Crystal	Symmetry	Functional	Energy relative to the octahedral (1T) structure [meV/atom]
hafnium(IV) sulfide	Pa3̄	PBE+D3(BJ)	242.7